First-principles data

Ir(111)-(2×2) with 0.25 ML of O in fcc sites, surface Ir atom (bonded to 9 Ir, and to Cl and Nb of the adsorbate; 1.2 Å below the adsorbate-free surface's top heavy atom) beside reacted NbCl5 (split into Cl4Nb (on Ir and O) and Cl (on Ir)), coverage 0.98 per nm²
functional: RPBE ΔSCF on r2SCAN+rVV10 geometries
remark: its lab check passed, but had no case like this; other products may be lower
core-level Ir 4f7/2 binding energy (from the Fermi level, calibrated to one measured line): 60.46 eV
core-level Ir 4f7/2 binding-energy shift (relative to the substrate's own line): -0.34 eV